Calculated properties

| Compound | System | Theory | Remark | log10 of the rate constant from the adsorbed state in s⁻¹ at 250 °C |
|---|---|---|---|---|
| hydroxylated monoclinic ZrO2(-111), with 4.5 bridging OH per nm² | reaction hexyne → C6H10* (in which its C bonds to the surface's O; hexyne = 3-hexyne), 1.33 nm² cell, gas at 10 Pa | transition-state theory on rev-vdW-DF2//r2SCAN+rVV10 | this method missed its lab check on sticking probabilities; with estimated vibrations | -0.5 |